formula & symmetry & case & functional & V/N [Å^3/atom] \\
\hline
ordered Sn0.125Ge0.875 & Amm2 & uniaxially strained by +2% along [100] & PET-OMAD-S (machine-learned potential) & 24.5 \\